DFT results

[DFT-PBE] cubic gallium antimonide (GaSb) (space group Pa-3) (remark: doubtful: it includes the strain energy of another functional's geometry): ΔE relative to R-3m = -224.4 meV per atom